| formula | case | theory | remark | defect charge transition energy (+1/0) above the valence band edge of orthorhombic Hf0.5Zr0.5O2 [eV] | defect charge transition energy (0/-1) above the valence band edge of orthorhombic Hf0.5Zr0.5O2 [eV] |
|---|---|---|---|---|---|
| O vacancy with added F near the interface of orthorhombic Hf0.5Zr0.5O2(100) on amorphous SiO2 | 1.9 Å deep in a-SiO2, measured from interface 1 | r2SCAN | one site in one model; a metastable level in HSE06; the same calculation in HSE06 missed its lab check | 3.64 | 1.37 |